First-principles data

1. Ti₄CoCu₈Al₃ in P4/mmm, +0.8% biaxial strain parallel to (001): PET-OMat-S (machine-learned potential) energy relative to the unstrained cell 0.252 meV/atom, mean in-plane stress, positive in tension 0.377 GPa
2. Hg₃ZnSTe₃ in R3m: HSE06 calculated smallest direct gap 0.493 eV, shear modulus (Hill average) 16.64 GPa, Young's modulus (Hill average) 44.43 GPa, elastic constant C11 72.91 GPa, elastic constant C12 35.68 GPa, elastic constant C13 27.29 GPa